- ZrWO5 in I4mm: PBEsol lattice parameter a 5.303 Å, c lattice constant 9.725 Å, mass per unit volume 4.312 g/cm3, mean distance to the closest neighbouring atom 1.872 Å
- GeS, two-dimensional crystal: PBEsol lattice parameter a 3.736 Å, mean distance to the closest neighbouring atom 2.375 Å, thickness excluding van der Waals radii 2.420 Å
- InGaSSe in P-6m2, No. 187, -1% uniaxial strain along [0001]: PBE+D3(BJ) lattice parameter a 3.808 Å, c lattice constant 16.00 Å, mass per unit volume 4.886 g/cm3, mean distance to the closest neighbouring atom 2.509 Å, min. S–1NN distance 2.407 Å, distance from S to its farthest first-shell neighbor 2.407 Å
- Nd3Ni2Al2Ge in Cmcm: PBE lattice parameter a 4.208 Å, lattice parameter b 10.83 Å, c lattice constant 15.02 Å
- GeSi3O8 in Immm, at 6 GPa: PBEsol lattice parameter a 5.441 Å, lattice parameter b 5.942 Å, c lattice constant 5.987 Å, mass per unit volume 4.888 g/cm3, mean distance to the closest neighbouring atom 1.771 Å, min. O–1NN distance 1.755 Å
- SrRuO3 in I4/mcm, No. 140: PBE lattice parameter a 5.556 Å, c lattice constant 8.033 Å, mass per unit volume 6.339 g/cm3, mean distance to the closest neighbouring atom 2.114 Å, min. O–1NN distance 2.000 Å, distance from O to its farthest first-shell neighbor 2.008 Å; vs experiment: SrRuO3 (orthorhombic, Pnma): density = 6.484 g/cm³
- ordered In1.5Al0.5O3 in R3, No. 146, +0.8% biaxial strain in the (0001) plane: LDA lattice parameter a 5.336 Å, c lattice constant 13.82 Å, mass per unit volume 6.832 g/cm3, mean distance to the closest neighbouring atom 1.987 Å, min. In–1NN distance 2.099 Å, distance from In to its farthest first-shell neighbor 2.259 Å
- MnCoPd3Fe3 in Pmm2, No. 25: PBE lattice parameter a 3.717 Å, lattice parameter b 3.794 Å, c lattice constant 7.702 Å, mass per unit volume 9.185 g/cm3, mean distance to the closest neighbouring atom 2.611 Å
- In3SbBi2 in Pmm2, No. 25, +2% biaxial strain in the (001) plane: PBEsol lattice parameter a 4.900 Å, lattice parameter b 14.99 Å, c lattice constant 4.745 Å, mass per unit volume 8.425 g/cm3, mean distance to the closest neighbouring atom 3.072 Å, min. Sb–1NN distance 3.042 Å
- Sn2CSi in P3m1, No. 156: PBE lattice parameter a 3.912 Å, c lattice constant 6.600 Å, mass per unit volume 5.270 g/cm3, mean distance to the closest neighbouring atom 2.328 Å, min. Si–1NN distance 2.516 Å, distance from Si to its farthest first-shell neighbor 2.630 Å
- LiLaMnO4 in P4/nmm, No. 129: PBE+U lattice parameter a 3.786 Å, c lattice constant 11.73 Å
- La4PdNiO8 in C2/m, No. 12, at 4.5 GPa: PBE (remark: not the ground state) lattice parameter a 13.29 Å, lattice parameter b 3.892 Å, c lattice constant 7.886 Å, mass per unit volume 7.082 g/cm3, mean distance to the closest neighbouring atom 2.117 Å, min. Ni–1NN distance 1.927 Å
- Dy4VFe3Sn7 in Pmm2, No. 25: PBE lattice parameter a 4.454 Å, lattice parameter b 4.515 Å, c lattice constant 16.92 Å
- HfTaN2 in P-6m2, No. 187: PBEsol lattice parameter a 3.017 Å, c lattice constant 5.508 Å, mass per unit volume 14.82 g/cm3, mean distance to the closest neighbouring atom 2.207 Å, min. N–1NN distance 2.193 Å, distance from N to its farthest first-shell neighbor 2.248 Å
- In2Ga2AlSb5 in R3m, No. 160, -0.75% biaxial strain in the (0001) plane: PBE lattice parameter a 4.485 Å, c lattice constant 55.56 Å, mass per unit volume 5.171 g/cm3, mean distance to the closest neighbouring atom 2.732 Å, min. Ga–1NN distance 2.687 Å, distance from Ga to its farthest first-shell neighbor 2.727 Å
- Sc6HgAlC2 in P4/mmm, -1.5% biaxial strain in the (001) plane: PBEsol lattice parameter a 4.394 Å, c lattice constant 9.053 Å, mass per unit volume 4.953 g/cm3, mean distance to the closest neighbouring atom 2.392 Å, min. Hg–1NN distance 3.107 Å, distance from Hg to its farthest first-shell neighbor 3.172 Å
- NaLiClI in P4/mmm: PBEsol lattice parameter a 4.037 Å, c lattice constant 6.064 Å, mass per unit volume 3.231 g/cm3, mean distance to the closest neighbouring atom 2.855 Å
- Ba2HgZnO4 in P4/mmm, No. 123: PBE lattice parameter a 4.049 Å, c lattice constant 9.439 Å, mass per unit volume 6.489 g/cm3, mean distance to the closest neighbouring atom 2.196 Å, min. Hg–1NN distance 2.013 Å, distance from Hg to its farthest first-shell neighbor 2.013 Å
- BaFe4O6 in C2/m, No. 12: PBE+U lattice parameter a 5.724 Å, lattice parameter b 5.739 Å, c lattice constant 8.306 Å, β (conventional cell) 90.20 degrees
- GaAlNP in R3m, No. 160, at 2.5 GPa: r2SCAN lattice parameter a 3.443 Å, c lattice constant 17.35 Å, mass per unit volume 3.963 g/cm3, mean distance to the closest neighbouring atom 2.052 Å, min. N–1NN distance 1.970 Å, distance from N to its farthest first-shell neighbor 2.043 Å
- MgCd2S3 in P63mc, No. 186: PBE lattice parameter a 4.149 Å, c lattice constant 20.18 Å, mass per unit volume 3.811 g/cm3, mean distance to the closest neighbouring atom 2.516 Å, min. S–1NN distance 2.468 Å, distance from S to its farthest first-shell neighbor 2.571 Å
- IrPtCo2Cu2 in P3m1, No. 156, +1.5% uniaxial strain along [0001]: PBEsol lattice parameter a 2.617 Å, c lattice constant 25.39 Å, mass per unit volume 13.94 g/cm3, mean distance to the closest neighbouring atom 2.542 Å, min. Pt–1NN distance 2.617 Å, distance from Pt to its farthest first-shell neighbor 2.703 Å
- NaLi3Ta2Nb2O12 in Cm, No. 8, +3% biaxial strain in the (001) plane: PBE lattice parameter a 13.87 Å, lattice parameter b 7.084 Å, c lattice constant 7.711 Å, mass per unit volume 4.155 g/cm3, mean distance to the closest neighbouring atom 1.928 Å, min. O–1NN distance 1.788 Å
- Mn3CuAs2 in P4mm, No. 99, +1.2% uniaxial strain along [110]: PBEsol lattice parameter a 3.676 Å, c lattice constant 5.931 Å, mass per unit volume 7.838 g/cm3, mean distance to the closest neighbouring atom 2.410 Å, min. As–1NN distance 2.398 Å, distance from As to its farthest first-shell neighbor 2.648 Å